First-principles data

crystal	case	theory	remark	result
Ag substituted at the Zr position in non-crystalline Zr41Si11N48	mean value over the sites sampled	RPBE on r2SCAN geometries	not checked against measurements; a learned potential made the glass; some hops differ from the host atom's; some hops don't start from their lowest state; sites were chosen for an easy hop of the host's atom	binding energy to a neighbouring Zr vacancy (positive if they attract) -0.44 eV; activation energy of the vacancy hop relative to Zr's own (barrier difference less binding) -0.91 eV
B substituted at the Zr position in non-crystalline Zr41Si11N48	mean value over the sites sampled	RPBE on r2SCAN geometries	not checked against measurements; a learned potential made the glass; some hops differ from the host atom's; some hops don't start from their lowest state; sites were chosen for an easy hop of the host's atom	binding energy to a neighbouring Zr vacancy (positive if they attract) 0.10 eV; activation energy of the vacancy hop relative to Zr's own (barrier difference less binding) -0.93 eV
Pd substituted at the Zr position in non-crystalline Zr41Si11N48	mean value over the sites sampled	r2SCAN	not checked against measurements; a learned potential made the glass; some hops differ from the host atom's; some hops don't start from their lowest state; sites were chosen for an easy hop of the host's atom	binding energy to a neighbouring Zr vacancy (positive if they attract) -0.89 eV